1. Si³⁺–O–Si⁴⁺ hopping path of Si in the +3.0% strained Si(001)/SiO2 interface structure B (across 1, θ(Si–O–Si) = 123°): HSE06 (CP2K, on relaxed structures, arrangements: 3) formation energy relative to the atom in crystalline Si 2.73 eV, energy change in the hop 0.315 eV
2. Ge hopping along Si³⁺-O-Si⁴⁺ at a Si(110)/SiO2 interface, model D (across 28: Si-O-Si 158°): HSE06 hybrid DFT formation energy relative to the atom in crystalline Si 4.39 eV, energy change in the hop -0.166 eV, migration barrier 0.342 eV
3. P migration along Si³⁺–O–Si⁴⁺ in model C of the Si(110)/SiO2 interface (across site 1, Si–O–Si bond angle 123°): HSE06 (VASP, on a learned potential's structure) formation energy relative to the atom in crystalline Si 3.23 eV, energy change in the hop -0.742 eV
4. As migration along the Si⁰–Si²⁺–O path at the Si(111)/SiO2 interface under -7.0% strain (model A, entry 20, Si–Si distance 2.39 Å, Si–O–Si angle 135°): PET-MAD (a learned potential) formation energy relative to the atom in crystalline Si 2.71 eV, energy change in the hop 1.15 eV